DFT results

When C at the fcc Cu Σ9 (114)[11̄0] symmetric tilt GB (energetically preferred interstitial position, 1.08 nm² of boundary area per solute atom) is calculated with r2SCAN (remark: this method missed its lab check), the segregation energy with respect to the interstitial solute in bulk Cu (negative if bound) is -0.54 eV.